Simulation summary

| compound | symmetry | case | method | remark | result |
|---|---|---|---|---|---|
| tetragonal CaCu2GeSi | I4mm, No. 107 | - | LDA | - | density of states within about 0.2 eV of the Fermi level 0.294 states/eV per atom |
| MgSn4Se5 | R-3m | +1% biaxial strain in the (0001) plane | HSE06 | - | density of states within about 0.2 eV of the Fermi level 0.008 states/eV per atom; energy relative to the unstrained cell 1.323 meV/atom; mean in-plane stress, positive in tension 0.823 GPa |
| trigonal TaSi2C3 | P3m1, No. 156 | +2% uniaxial strain along [0001] | AM05 | - | density of states within about 0.2 eV of the Fermi level 0.421 states/eV per atom; energy relative to the unstrained cell 5.871 meV/atom; uniaxial stress, positive in tension 7.882 GPa |
| V2Os3 | I4/mmm | - | PBEsol | - | density of states within about 0.2 eV of the Fermi level 0.887 states/eV per atom; shear modulus (Hill average) 120.3 GPa; Young's modulus (Hill average) 319.0 GPa; elastic constant C11 424.1 GPa; elastic constant C12 225.2 GPa; elastic constant C13 256.5 GPa |
| tetragonal NbPd6Sb | P4/mmm, No. 123 | - | HSE06 | - | density of states within about 0.2 eV of the Fermi level 0.390 states/eV per atom |
| orthorhombic Ir3Ga | Cmmm, No. 65 | - | rVV10 | - | density of states within about 0.2 eV of the Fermi level 0.801 states/eV per atom; mean Fermi velocity 4.517 10⁵ m/s |
| tetragonal Ti3RuZn4 | P4/mmm, No. 123 | - | r2SCAN | - | density of states within about 0.2 eV of the Fermi level 0.820 states/eV per atom |
| orthorhombic ZrPb | Cmcm, No. 63 | - | rev-vdW-DF2 | - | density of states within about 0.2 eV of the Fermi level 0.576 states/eV per atom |
| tetragonal Au2AgPdIn2 | P-4m2, No. 115 | - | LDA | - | density of states within about 0.2 eV of the Fermi level 0.398 states/eV per atom |
| orthorhombic Y2RuSi | Amm2, No. 38 | - | WC | - | density of states within about 0.2 eV of the Fermi level 0.620 states/eV per atom; mean Fermi velocity 3.020 10⁵ m/s |
| orthorhombic Hf4CN3 | Pmmm, No. 47 | - | HSE06 | - | density of states within about 0.2 eV of the Fermi level 0.239 states/eV per atom; shear modulus (Hill average) 193.8 GPa; Young's modulus (Hill average) 470.9 GPa; Poisson's ratio (Hill average) 0.215; longitudinal speed of sound in a polycrystal 6.284 km/s; transverse speed of sound in a polycrystal 3.787 km/s |
| WRuIrCo | Pmmm | - | LDA | - | density of states within about 0.2 eV of the Fermi level 0.527 states/eV per atom; mean Fermi velocity 4.819 10⁵ m/s |
| monoclinic RuGe2 | C2/m, No. 12 | at 20 GPa | MGGAC | doubtful: the average over energy may be far from the value at the Fermi level itself, and can even change the other way | density of states within about 0.2 eV of the Fermi level 0.145 states/eV per atom |
| hexagonal hafnium monosilicide (HfSi) | P6_3/mmc, No. 194 | - | r2SCAN | - | density of states within about 0.2 eV of the Fermi level 0.149 states/eV per atom; Drude plasma energy (mean over directions) 2.163 eV; Drude plasma energy (in the basal plane) 1.628 eV; Drude plasma energy (along c) 2.957 eV; resistivity times mean free path, ρλ (mean over directions) 61.74 10⁻¹⁶ Ω m²; resistivity times mean free path, ρλ (in the basal plane) 97.16 10⁻¹⁶ Ω m² |
| trigonal SrNi2Sb2 | P-3m1, No. 164 | - | HSE12s | - | density of states within about 0.2 eV of the Fermi level 0.473 states/eV per atom |
| PbO2 | C2/m | - | PBEsol | - | density of states within about 0.2 eV of the Fermi level 0.138 states/eV per atom |